{"compound": "BiPdO2Cl", "space_group": "I4mm", "method": "r²SCAN+rVV10", "net magnetic moment μ [Bohr magnetons per atom]": 0.0}
{"compound": "sodium barium rhenium oxide NaBa2ReO6", "space_group": "R-3", "method": "PBE", "net magnetic moment μ [Bohr magnetons per atom]": 0.0}
{"compound": "strontium ytterbium arsenide Sr2Yb7As6", "space_group": "R-3", "method": "PBE", "net magnetic moment μ [Bohr magnetons per atom]": 0.0}
{"compound": "gadolinium gallium nitride Gd3GaN", "space_group": "Pm-3m", "method": "r2SCAN", "net magnetic moment μ [Bohr magnetons per atom]": 4.4}
{"compound": "Sr3SbI3", "space_group": "Pm-3m", "method": "r²SCAN+rVV10", "net magnetic moment μ [Bohr magnetons per atom]": 0.0}
{"compound": "barium gallium selenide BaGa2Se4", "space_group": "Cccm", "method": "r2SCAN", "net magnetic moment μ [Bohr magnetons per atom]": 0.0}
{"compound": "LaLuO3", "space_group": "P21/m", "method": "HSE06", "net magnetic moment μ [Bohr magnetons per atom]": 0.0}
{"compound": "NaInV2Cl6", "space_group": "P312", "method": "r2SCAN", "net magnetic moment μ [Bohr magnetons per atom]": 0.0}
{"compound": "BaCoIO6", "space_group": "C2/m", "method": "r²SCAN+U", "net magnetic moment μ [Bohr magnetons per atom]": 0.0}
{"compound": "HgNiF5", "space_group": "C2/m", "method": "r²SCAN+U", "net magnetic moment μ [Bohr magnetons per atom]": 0.0}
{"compound": "intermetallic BaMg", "space_group": "Cmcm", "method": "PBE", "net magnetic moment μ [Bohr magnetons per atom]": 0.0}
{"compound": "intermetallic VCoGa8", "space_group": "P4/mmm", "method": "r2SCAN", "net magnetic moment μ [Bohr magnetons per atom]": 0.0}